Computed values

In4Se5S [C2/m] | r2SCAN+rVV10 | density 5.86 g/cm³ | energy above competing phases 65 meV/atom | cohesive energy 3.34 eV/atom